CoIr [P4/mmm, #123] / PET-OMat-S (machine-learned potential) (remark: doubtful: the cell and its end members may not have kept one structure) / mixing enthalpy (reference states: Ir and Co, both in space group Fm-3m) 25.03 meV atom⁻¹